## ordered Ca2Ge0.5Si0.5 [R-3m]
HSE06+SOC results
undoped electrical conductivity over relaxation time at 600 K: 0.0022 ×10¹⁸ per Ω m s
undoped electrical conductivity over relaxation time at 900 K: 0.089 ×10¹⁸ per Ω m s

## Ag2HgSnSe2S2 [Fmm2]
HSE06+SOC results
ratio of a-axis electrical conductivity to relaxation time at 300 K without doping: 1.4e-05 ×10¹⁸ per Ω m s
ratio of a-axis electrical conductivity to relaxation time at 600 K without doping: 0.013 ×10¹⁸ per Ω m s
ratio of a-axis electrical conductivity to relaxation time at 900 K without doping: 0.17 ×10¹⁸ per Ω m s
conductivity-to-relaxation-time ratio (undoped, b direction, 300 K): 1e-05 ×10¹⁸ per Ω m s
conductivity-to-relaxation-time ratio (undoped, b direction, 600 K): 0.010 ×10¹⁸ per Ω m s
conductivity-to-relaxation-time ratio (undoped, b direction, 900 K): 0.14 ×10¹⁸ per Ω m s

## TeS [P1]
HSE06+SOC results
relaxation-time-normalized conductivity at 600 K (undoped, third-highest principal value): 8.6e-06 ×10¹⁸ per Ω m s

## Y3CuGeSe7 [P63]
r²SCAN+SOC results
undoped electrical conductivity over relaxation time at 600 K: 6.1e-06 ×10¹⁸ per Ω m s

## C8H6CdCl2N4 [Cmcm]
r²SCAN+SOC results
undoped electrical conductivity over relaxation time at 900 K: 1.3e-05 ×10¹⁸ per Ω m s

## ordered Sr3Sb0.5P1.5 [P2_1/m]
HSE06+SOC results
electrical conductivity per relaxation time σ/τ of the undoped material in its most conductive direction at 600 K: 5.1e-05 ×10¹⁸ per Ω m s
undoped conductivity-to-relaxation-time ratio in the second most conductive principal direction at 600 K: 2.1e-05 ×10¹⁸ per Ω m s
relaxation-time-normalized conductivity at 600 K (undoped, third-highest principal value): 1.3e-05 ×10¹⁸ per Ω m s

## 21H-SiC
r²SCAN+SOC results
undoped electrical conductivity over relaxation time at 900 K: 3.5e-05 ×10¹⁸ per Ω m s

## MoTe2 [P-6m2]
r²SCAN+SOC results
remark: The undoped crystal's own electrons and holes change the coefficient by 10 μV/K or more up to 10¹⁹ per cm³ at 900 K, and the second set's often at heavier doping and lower temperature too. Those values hang on the gap, and on giving electrons and holes the same relaxation time. r2SCAN usually makes a gap too narrow. HSE06 gives these bands a gap of 1.17 eV
intrinsic c-axis conductivity normalised by the relaxation time τ at 600 K: 0.00069 ×10¹⁸ per Ω m s
intrinsic c-axis conductivity normalised by the relaxation time τ at 900 K: 0.022 ×10¹⁸ per Ω m s